Simulation summary

Br5CuRbY (C2/c)
functional: r²SCAN+rVV10 shifted to the HSE06 gap
E_onset (direct absorption, α = 1/μm): 3.66 eV
calculated onset energy in excess of the band gap Eg: 0.07 eV
E_onset (direct absorption, α = 10/μm): 4.08 eV
direct absorption coefficient at 589 nm: 0.00 per μm
ideal solar cell efficiency η (thickness L = 0.5 μm, direct absorption): 0.7 %